DFT results

HISS gives interstitial O atom in the vicinity of the a-HfO2/a-InGaZn4O7 interface (1.0 Å from interface 2 in a-InGaZn4O7, bonded to 2 O for q = +2 and to 2 Hf + 1 Zn for q = -2) (remark: one site in one model; a metastable level in HSE06; the glass itself may hold the carrier; the defect moves or rebonds away from this site; not converged with the cell's size; its depth differs with its charge; the same calculation in HSE06 missed its lab check) a transition level above valence band of amorphous InGaZn4O7 (0/-1) of 3.20 eV. HSE06 predicts that carbon on the oxygen site with added hydrogen near the interface of a-Al2O3 on a-InGaZn4O7 (1.9 Å into the a-InGaZn4O7 from interface 1) (remark: one site in one model; a metastable level; the glass itself may hold the carrier; the passivant doesn't stay bonded at the defect; includes a wider rearrangement of the stack; this method missed its lab check) has a transition level above valence band of amorphous InGaZn4O7 (+1/0) of 1.72 eV.